SevenNet-l3i5 (machine-learned potential) gives tetrapalladium sulfide (Pd4S) [No. 114] (+1% uniaxial deformation along [110]) a strain energy per atom of 0.449 meV/atom and a σ (uniaxial, tension positive) of 0.957 GPa. r2SCAN gives chalcopyrite silver aluminum sulfide [No. 122] (+1.2% isotropic strain within the (001) plane) a strain energy per atom of 1.139 meV/atom and an average in-plane stress (tensile positive) of 0.723 GPa. PBEsol gives zinc metagermanate ilmenite (+1.5% isotropic strain within the (11-20) plane) a strain energy per atom of 4.064 meV/atom and an average in-plane stress (tensile positive) of 4.146 GPa. r2SCAN predicts that AlBP2 [P3m1] (+1% uniaxial strain along [1-100]) has a strain energy per atom of 0.916 meV/atom and a σ (uniaxial, tension positive) of 1.878 GPa. LDA gives B4P3N [Imm2] (+2% biaxial strain in the (010) plane) a strain energy per atom of 20.26 meV/atom and an average in-plane stress (tensile positive) of 11.20 GPa. OFR2 predicts that scheelite-type hafnium silicate (-1.2% isotropic strain within the (110) plane) has a strain energy per atom of 4.213 meV/atom and an average in-plane stress (tensile positive) of -5.579 GPa. rMS-RPBEl predicts that tetragonal perovskite strontium hafnate ((001) plane strained biaxially by +3%, remaining dimensions unchanged) has a strain energy per atom of 24.00 meV/atom and an average in-plane stress (tensile positive) of 8.952 GPa. Stillinger-Weber (force field) predicts that Cd3Hg3Se2Te4 [No. 8] (+1.2% uniaxial deformation along [010]) has a strain energy per atom of 0.768 meV/atom and a σ (uniaxial, tension positive) of 0.629 GPa. r2SCAN+D3(BJ) predicts that zinc blende beryllium sulfide (-1% uniaxial deformation along [110]) has a strain energy per atom of 0.882 meV/atom and a σ (uniaxial, tension positive) of -1.839 GPa. r2SCAN gives Sc2ZnGeO6 [No. 146] (shear strain of +5.4% between the [11-20] and [1-100] directions) a strain energy per atom of 7.535 meV/atom and a τ of 4.130 GPa. Stillinger-Weber (force field) predicts that Cd3Zn3S2Te4 [Cm] (+0.5% biaxial strain in the (001) plane) has a strain energy per atom of 0.474 meV/atom and an average in-plane stress (tensile positive) of 0.546 GPa. r2SCAN predicts that monoclinic barium bismuthate [No. 12] (-1% isotropic strain within the (001) plane) has a strain energy per atom of 1.823 meV/atom and an average in-plane stress (tensile positive) of -1.805 GPa. PBEsol gives anti-Ruddlesden–Popper Ca4Bi2O (shear strain of +3% between the [100] and [001] directions) a strain energy per atom of 1.769 meV/atom and a τ of 0.733 GPa. r2SCAN+rVV10 gives Ge5Si3 [Pm] (+3.6% biaxial strain in the (001) plane) a strain energy per atom of 32.36 meV/atom and an average in-plane stress (tensile positive) of 6.282 GPa. r2SCAN gives Na3H2At [I4/mmm] (+1% biaxial strain in the (001) plane) a strain energy per atom of 0.736 meV/atom and an average in-plane stress (tensile positive) of 0.537 GPa. MACE-MPA-0 (machine-learned potential) gives BeCu2SnTe4 [No. 82] (-2.4% uniaxial deformation along [100]) a strain energy per atom of 1.888 meV/atom and a σ (uniaxial, tension positive) of -0.908 GPa. PET-OMat-S (machine-learned potential) predicts that WAs2 [C2/m] (+2% uniaxial strain along [010]) has a strain energy per atom of 2.885 meV/atom and a σ (uniaxial, tension positive) of 2.575 GPa. SevenNet-0 (machine-learned potential) predicts that In2Ga2AsSb3 [No. 25] (+1% isotropic strain within the (100) plane) has a strain energy per atom of 1.157 meV/atom and an average in-plane stress (tensile positive) of 0.595 GPa. r2SCAN predicts that Mg3Nb2O8 [No. 12] (-3% uniaxial deformation along [001]) has a strain energy per atom of 5.048 meV/atom and a σ (uniaxial, tension positive) of -4.516 GPa. PBEsol predicts that SrLa2S2F4 [I4/mmm] (+1% biaxial strain in the (001) plane) has a strain energy per atom of 1.651 meV/atom and an average in-plane stress (tensile positive) of 1.487 GPa. SevenNet-0 (machine-learned potential) predicts that Li7TaO6 [No. 146] (-2.25% isotropic strain within the (11-20) plane) has a strain energy per atom of 4.829 meV/atom and an average in-plane stress (tensile positive) of -3.593 GPa. PBEsol predicts that Al3P2As [No. 156] (+2.25% isotropic strain within the (0001) plane) has a strain energy per atom of 11.39 meV/atom and an average in-plane stress (tensile positive) of 3.728 GPa. r2SCAN+D3(BJ)-ATM predicts that triclinic CaGe2O5 (+2% isotropic strain within the (100) plane) has a strain energy per atom of 8.497 meV/atom and an average in-plane stress (tensile positive) of 5.906 GPa. r2SCAN gives bismuth niobate (BiNbO4) [No. 36] (+2% isotropic strain within the (001) plane) a strain energy per atom of 8.664 meV/atom and an average in-plane stress (tensile positive) of 4.927 GPa.